First-principles data

DFT-PBEsol run on Mg2AuSn (space group P4/mmm), Ag substituting for Au, 1 in 8 finished: substitution energy E_sub = 0.72 eV